First-principles data

Na3TeF (Pm-3m, no. 221) by DFT-LDA -> electron effective mass m* 0.22 m_e
RbHg2ScTe4 (I222, no. 23) by HSE -> electron effective mass m* 0.52 m_e
CsHgAlCl6 (P312, no. 149) by r²SCAN -> electron effective mass m* 0.99 m_e
WAlO4 (C2/m, no. 12), +2.4% biaxial strain in the (001) plane, other dimensions held by GGA-PBEsol (remark: doubtful) -> electron effective mass m* 2.08 m_e
ZrS2 (zirconium disulfide), two-dimensional (2D) nanosheet by GGA-PBEsol -> electron effective mass m* 0.46 m_e
MgF2 (magnesium fluoride) (Cmce, no. 64) by GLLB-SC -> electron effective mass m* 0.63 m_e
SrBa3Ti4O12 (Amm2, no. 38) by optB88-vdW -> electron effective mass m* 0.60 m_e
CuCNSe (P6_3mc, no. 186) by DFT-LDA (remark: doubtful) -> electron effective mass m* 0.49 m_e
Pb3HgSSe3 (Cm, no. 8) by GGA-PBEsol -> electron effective mass m* 0.39 m_e
InAlPSb (Pmc21) by GGA-PBEsol -> electron effective mass m* 0.11 m_e
Pb5BeS3Se3 (P3m1, no. 156) by GGA-PBEsol -> electron effective mass m* 0.46 m_e
SrTaNO2 (Pmc2_1, no. 26), +2% uniaxial strain along [010] by r²SCAN -> electron effective mass m* 0.78 m_e